Simulation summary

Formula; Case; Functional; Remark; Fermi level above the amorphous InGaZn4O7 VBM at which charge states +2 and -1 have equal formation energy [eV]
N on O's site near the interface of amorphous Al2O3 on amorphous InGaZn4O7; 1.0 Å into the amorphous InGaZn4O7 from interface 1, at a site bonded to 1 Al + 2 Ga + 1 Zn; HISS; "one site in one model; includes a wider rearrangement of the stack; the same calculation in HSE06 missed its lab check"; 1.83